First-principles data

Ca2Pt4InAl3 [P-4m2]; r²SCAN; imaginary dielectric function ε_2 (interband only) at 0.5 eV 104; imaginary dielectric function ε_2 (interband only) at 0.75 eV 64; imaginary dielectric function ε_2 (interband only) at 1 eV 38; imaginary dielectric function ε_2 (interband only) at 1.25 eV 28; imaginary dielectric function ε_2 (interband only) at 1.5 eV 21; imaginary dielectric function ε_2 (interband only) at 2 eV 12